Simulation summary

PET-OMat-S (machine-learned potential) gives LaCu5 in F-43m an enthalpy of formation of -0.11 eV/atom. When LaCu5 (P6/mmm) is measured, the formation enthalpy is -75.7 kJ/mol (298 K). r2SCAN+D3(BJ) predicts that MgCd5HfO8 in Immm (remark: doubtful: it includes the strain energy of another functional's geometry) has an excess enthalpy over a mechanical mixture of Fm-3m Mg$_{6}$HfO$_{8}$ and Fm-3m Cd$_{6}$HfO$_{8}$ of 27.10 meV per atom. r²SCAN predicts that the rubidium scandium selenide RbScSe$_{2}$ in P-3m1, trigonal (fixed KScSe$_{2}$ cell) has a theoretical band gap of 1.82 eV. WC gives Ca2Zn2AsS2Cl in Imm2 (remark: doubtful: it relaxed to a cell whose proportions differ from the given one's by over 8%) a CBM effective mass of 0.30 m_e. GFN1-xTB (tight binding) gives Ga2Al3P5 in R3m (at 2 GPa) a volume per atom of 21.2 Å^3/atom. GGA-PBEsol predicts that Hf$_{2}$ZnCu intermetallic in P4/mmm, tetragonal has a direction-averaged resistivity scaling figure of merit (ρ$_{0λ}$) of 11.12 10⁻¹⁶ Ω m², a (ρλ)_ab of 10.76 10⁻¹⁶ Ω m², a c-axis resistivity scaling figure of merit (ρ$_{0λ}$) of 11.91 10⁻¹⁶ Ω m², a polycrystalline Poisson's ratio ν (Hill average) of 0.380, a polycrystalline longitudinal elastic wave velocity v$_{l}$ of 3.864 km/s and a transverse elastic wave velocity in the polycrystal of 1.702 km/s. PET-MAD-S 1.6 (machine-learned potential) gives Li$_{2}$Ga intermetallic in Cmcm, orthorhombic (-2% [010] uniaxial strain) (remark: without LO-TO splitting) a highest phonon wavenumber at q = 0 (without LO–TO splitting) of 418 cm^-1. r2SCAN+rVV10 gives ZnPb$_{2}$O$_{2}$Br$_{2}$ in C2/m, monoclinic a theoretical band gap of 2.65 eV.